orthorhombic molybdenum mononitride (Pnma), interstitial hydrogen atom, another low-energy site, H with 3 Mo and 4 N neighbors, 1.73 Å from the nearest ideal Mo lattice position; DFT-r2SCAN (remark: not checked against measurements); relative energy (above r2SCAN's most stable site, which has H next to 3 Mo and 4 N; without zero-point energy): 0.08 eV